DFT results

crystal  symmetry  system  theory  remark  result  expt.
Ba2RuGaO6  Fm-3m, no. 225  -  GGA-PBEsol  not the ground state  incompressibility 166 GPa  -
Cd5ZnSeS3Te2  Cm, no. 8  -3% (010) biaxial strain  GGA-PBEsol  -  average volume per atom 26 Å³/atom  -
B2NP  P3m1, no. 156  -1.5% (11-20) biaxial strain  PBEsol on HSE06 bands+SOC  -  average hole mobility in the strained plane at 300 K 710.6 cm²/(V s)  -
AuAt  F-43m, no. 216  -  LAK  -  average volume per atom 39 Å³/atom  -
RuRh  Pmma  -  HSEsol  -  electronic DOS in a window of about ±0.2 eV centered on the Fermi energy 0.820 states/eV per atom; average v_F 5.205 10⁵ m/s  -
AlTe  R3m  -  r2SCAN+D3(BJ)  -  lowest zone-centre optic mode frequency (negative when imaginary) 51.03 cm^-1; Tr(κ_L)/3 at 300 K 17.21 W/m-K; phonon thermal conductivity perpendicular to the c-axis at 300 K 25.05 W/m-K; isotropic average of the lattice thermal conductivity tensor at 300 K in the absence of isotopic disorder 19.54 W/m-K  -
TaAgGa2  P4/mmm  -  MACE-MPA-0 (machine-learned potential)  -  Hill shear modulus 50.28 GPa; E_VRH 134.3 GPa; c11 179.3 GPa; c12 97.79 GPa; c13 121.8 GPa; c33 187.4 GPa  -
Ga2AlP3  C222, no. 21  -  r²SCAN  -  calculated direct band gap 1.946 eV  -
CaLa2ZrO6  R3  -  EV93  doubtful  conduction-band effective mass 6.36 m_0  -
Na2HgCl4  Cmmm  -  GGA-PBEsol  -  incompressibility 17 GPa  -
D022 VPt3  I4/mmm  -  GGA-PBEsol  -  electronic DOS in a window of about ±0.2 eV centered on the Fermi energy 0.934 states/eV per atom; average v_F 3.069 10⁵ m/s; electron spin polarization in an energy window around E_F 26.02 %; maximum spin magnetic moment on a single atom 0.504 μ_B  VPt3 (phase not stated): ordered moment = 1 μB (for V, 1.7 K, atomically ordered)
HfZrHgIn  I4/mmm, no. 139  under an applied pressure of 15 GPa  LDA  -  average volume per atom 18 Å³/atom  -
LaYCu2  Fm-3m, no. 225  -  r²SCAN  -  mass per unit volume 6.511 g cm⁻³; mean NN distance 3.086 Å; unit-cell edge length a 7.127 Å; mean bond length between the Cu site and its 8 nearest neighbours 3.086 Å  -
Y2CoPdC  P4/mmm  -  optB88-vdW  -  electronic DOS in a window of about ±0.2 eV centered on the Fermi energy 0.489 states/eV per atom  -
Hf2Si  I4/mcm, no. 140  -  r2SCAN+SOC  -  average volume per atom 18 Å³/atom  -
MgAl2Se4  I-42m, no. 121  -  EV93  doubtful  harmonic mean of the directional hole effective masses 1.132 m_0  -